Calculated properties

Formula  System  Theory  Remark  Result
GeO₂/Ge(001)  O atom (bonded to 2 Ge at 1.76 Å with an angle of 125°; 4.2 Å from the defect's centre; 5.0 Å into the amorphous GeO2 from the interface) at a Ge dangling bond (backed by three O) (charge -1; 3.4 Å into the amorphous GeO2 from the interface) in a stack  PBEsol ΔSCF on HSE06 geometries  atoms' shifts narrowly missed their lab check; one small model of the interface; without the defect, a final state kept from drawing electrons into an empty level  ΔEB(O 1s) relative to the same atom in the defect-free system -0.41 eV; O 1s ΔBE, initial-state part (with defect minus without, same atom) -0.38 eV; final-state term of ΔEB(O 1s) relative to the same atom in the defect-free model -0.03 eV
W(CH₃)Br₄/W(110)  -  optB88-vdW//rev-vdW-DF2  the same calculation in rev-vdW-DF2 missed its lab check; some starts fell apart, so it may be short-lived  formation energy relative to W(s), HBr(g), CH₄(g) and H₂(g) -5.45 eV